Calculated properties

formula, symmetry, system, method, remark, result
hafnium zirconate, Pc, "magnesium–lanthanum defect pair (MgHf–LaHf), polar orthorhombic phase, Hf and Zr in alternate (001) planes, charge 0, spin 1/2, about C1 symmetry, nucleus: Mg with 6 O at 2.00 to 2.27 Å, part of the defect, 3.09 Å from the atom with the most spin", DD-PBE0 on HSE06 geometries, "a lower, rearranged state exists", ²⁵Mg quadrupolar coupling constant CQ 9.37 MHz; N↑ − N↓ in the atom's Voronoi cell 0.001 electrons
SiO2, -, "recoiling Si atom, α-quartz structure, bonded to 4 O, 180-atom cell at 0 K, kicked along [0.27 -1 0.73 -0.64], 49° from pointing at a bonded neighbour, on a line that passes 1.2 Å from the O atom 3.3 Å ahead, one trajectory after a recoil of 35.7 eV", PBEsol on r2SCAN geometries, not checked against measurements, stored energy of the relaxed damage 5.14 eV
amorphous Ga2O3, -, "Ga atom (bonded to 5 O; 3.50 Å from the defect) at an O vacancy holding two H (charge +2; as one H on metal and a hydroxyl; the missing O was bonded to 3 Ga; nearest metals Ga at 1.7 Å, Ga at 2.1 Å, Ga at 2.9 Å, Ga at 3.3 Å and Ga at 3.4 Å)", DFT-r2SCAN, "not checked against measurements; a learned potential made the glass; without the cell's charged background, about 0.2 eV higher per unit of positive charge; with the core hole its sign may differ", "Ga 1s binding energy shift in the initial-state approximation, relative to the Ga mean in the pristine film -0.14 eV; initial-state ΔBE(Ga 1s) vs. the same atom without the defect 0.11 eV"
"aqueous conversion of [Ti(C3H5O3)(OH)(H2O)3]²⁺ (distorted octahedral, singlet, ligand bound by 1 alcohol O and 1 carboxyl O, protonated at carboxyl O) to [Ti(C3H5O3)(OH)(H2O)4]²⁺ (octahedral, singlet, ligand bound by 1 alcohol O, protonated at carboxyl O)", -, "balanced by liquid water; ligand, in any protonation state: L-lactate", ωB97M-V/SMD//B3LYP-D4 with no outer waters, not checked against measurements, ΔG⦵ at 25 °C 8.6 kJ mol⁻¹
bare Co(0001) surface, -, "surface Co atom (bonded to H and 9 Co; level with the adsorbate-free surface's top heavy atom; one of 2 alike) beside the adsorbed product of the step OMe* → H2C=O* + H* (earlier: OMe is adsorbed alone), at a coverage of 1.19/nm²", r2SCAN on r2SCAN+rVV10 geometries, the product may have lower forms, "net Bader charge of the cobalt atom in the ground state 0.08 e; atoms-in-molecules (AIM) charge on Co with the core vacancy present and its charge counted -0.05 e; on-site spin magnetic moment μs of Co (ground state, no core hole) 1.84 μB; on-site spin magnetic moment μs of Co (XPS final state, with core hole) 0.48 μB"
gas-phase dissociative electron attachment e⁻ + Sc(NHMe)3 → Sc(NHMe)2⁻ + NHMe, -, -, CCSD(T)//ωB97X-D3(BJ), not checked against measurements, thermochemical threshold Eth(0 K) 3.28 eV
Ni at the Σ9 (114)[1-10] symmetric tilt grain boundary in fcc Rh, -, one solute atom per 1.23 nm², DFT-PBEsol, only its sign in r2SCAN was checked against measurements; the fracture surfaces are metastable, "Rice-Wang change in cleavage work per impurity atom (negative when embrittling), impurity at its minimum-energy site on either cleaved surface -0.05 eV"
hydroxylated h-La₂O₃(0001) (10.0 OH nm⁻²), -, "band of the O-H stretch of weakly hydrogen-bonded OH bonded to three La (the lower in wavenumber of 2 such; one mode per cell) at the reacting site after the step O-HfCl3* + H2O → O-HfCl2(OH)* + HCl (earlier: HfCl4 binds at O-H and loses Cl as HCl), simulation cell of 1.2 nm²", r2SCAN+rVV10, one of several forms of this termination; the product may have lower forms, average interatomic distance in the bonds that stretch 0.969 Å; Cartesian interatomic force constant along the bond 46.1 eV/Å²; H···Cl hydrogen bond distance 2.37 Å
orthorhombic Hf0.5Zr0.5O2(100) on amorphous SiO2, -, Si atom (bonded to 4 O at 1.56 to 1.69 Å; 2.9 Å from the defect's centre; 1.0 Å into the amorphous SiO2 from the interface) at an O vacancy with added Cl (charge +1; 0.1 Å into the amorphous SiO2 from the interface) in a stack, HSE06 ΔSCF, atoms' shifts narrowly missed their lab check; one small model of the interface; the alloy is an ordered stand-in; the frozen core made Si's shifts 12% too large in test molecules, Si 2p BE shift vs. the same atom without the defect 0.53 eV
"fluorinated α-Al2O3(0001), with 15.3 bridging F per nm², then modified (O replaced by 2 F: 0.7 per nm²)", -, "recoil ejection of F from the surface, 1.37 nm² slab at 0 K, outermost F launched along the outward normal, 1 bond to substrate Al", r2SCAN molecular dynamics, "not checked against measurements; from the kinematics of one elastic head-on hit from behind, so not a sputtering threshold", lowest helium ion kinetic energy that can impart the threshold recoil 14.2 eV; lowest neon ion kinetic energy that can impart the threshold recoil 8.17 eV; lowest argon ion kinetic energy that can impart the threshold recoil 9.34 eV; lowest krypton ion kinetic energy that can impart the threshold recoil 13.5 eV; lowest xenon ion kinetic energy that can impart the threshold recoil 18.5 eV; minimum electron kinetic energy needed to reach the recoil threshold 66.4 keV
interstitial Ir in amorphous ZrO₂, -, EF = (E_VBM + E_CBM)/2, HSE06 on r2SCAN geometries, not checked against measurements; a learned potential made the glass, equilibrium charge state 3 e
aqueous oxidation of the Si-Si bond of SiF3-SiH2PH2 (a cluster model of phosphorus-doped silicon) by HO2⁻, -, multistep oxidation in 1 M etchant with 3 extra explicit solvent waters, PBE0-D3(BJ)/SMD//B3LYP-D4, this method missed its lab check, "relative Gibbs energy of the pre-reactive complex (25 °C, separated reactants as zero) 21.3 kJ mol⁻¹; Gibbs free energy of the intermediate (adduct) relative to the separated reactants at 25 °C -53.3 kJ mol⁻¹; Gibbs energy of the second transition state relative to the separated reactants (2 Si-O bonds form, Si-Si breaks, O-O breaks and H transfer, 25 °C) -31.7 kJ/mol; product-complex free energy at 25 °C, referenced to the free reactants -580.4 kJ mol⁻¹"